First-principles data

tetragonal V2Ir3Al (space group No. 123), (110) surface plane, 5.9 Å thick film by HSEsol+SOC (remark: doubtful: it includes the strain energy of another functional's geometry) => surface formation energy 3.2 J m⁻²
SrHfIr2Al (space group I-4m2), (100) surface, 17.0 Å film by r2SCAN => electron work function 3.6 eV
ScPtIn2 (space group Cmcm), Ga substituting for In, 1 in 16 by HISS => density of states within about 0.4 eV of the Fermi energy 0.305 states/eV per atom
kotulskite (palladium monotelluride) (space group No. 194), Se on the Te site (Se_Te), 1 out of 16 by SG4 => density of states within about 0.4 eV of the Fermi energy 0.491 states/eV per atom
tetragonal K2Na2SeTe (space group No. 99) by PET-OMat-S (machine-learned potential) => isotropic shear modulus μ (Hill approximation) 10.32 GPa, Hill Young's modulus EH 25.97 GPa, elastic tensor component C11 34.39 GPa, elastic tensor component C12 5.16 GPa, elastic tensor component C13 13.05 GPa, elastic tensor component C33 30.00 GPa
tetragonal dihafnium silicide (Hf2Si) (space group No. 140), Cu on the Hf site (Cu_Hf), 1 out of 16 by HSEsol => density of states within about 0.4 eV of the Fermi energy 0.437 states/eV per atom
monoclinic RhTeBr (space group No. 12), freestanding sheet, 1 ML by HSE06+D3 => computed E_gap 2.2 eV
rhombohedral IGZO (InGaZnO4) (space group No. 160), Rh on the Zn site (Rh_Zn), 1 out of 7 by r2SCAN => substitution energy 4.2 eV
trigonal HgZn3S3Se (space group No. 156) by r2SCAN => computed widest DOS gap near the Fermi level EF 0.794 eV, computed ε(lowest unoccupied) − ε(highest occupied) 0.794 eV
cubic Hf12Co3Pt (space group No. 202) by r2SCAN => density of states within about 0.4 eV of the Fermi energy 1.172 states/eV per atom
NaAlP2Se6, neutral Na vacancy in a sheet, 40-atom cell by r2SCAN => electron work function 6.4 eV
trigonal Hf3ZrBi2P2 (space group No. 156), (11-20) surface plane, 9.5 Å thick film by HSE06 => density of states within about 0.2 eV of the Fermi energy 0.336 states/eV per atom